According to MACE-MPA-0 (machine-learned potential), CoCuAl (space group I4mm) has a formation energy of -0.21 eV/atom.
According to LAK, SeO3 (selenium trioxide) (space group P-42_1c) (at 4 GPa) (remark: doubtful) has a hole mass (harmonic mean over directions) of 6.065 m_e.
At the DFT-HSE06 level, TaW3S8 (space group P-6m2) (remark: doubtful) shows a density of states within about 0.4 eV of the Fermi level of 0.136 states/eV per atom.
According to DFT-PBEsol, CaPb2Te3 (space group P-3m1) has a bulk modulus of 44 GPa.